DFT results

HSE06 on r2SCAN geometries predicts that an O atom (bonded to 1 In, 1 Ga and 2 Zn; 2.49 Å from the defect) at interstitial H (charge +1; as a hydroxyl; nearest metals Ga at 2.4 Å, Zn at 2.5 Å, Zn at 2.7 Å, Zn at 2.8 Å and Ga at 3.0 Å) in non-crystalline InGaZnO4 (remark: such values missed their lab check; a learned potential made the glass) has a nuclear quadrupole coupling constant C_Q of ¹⁷O of -3.09 MHz.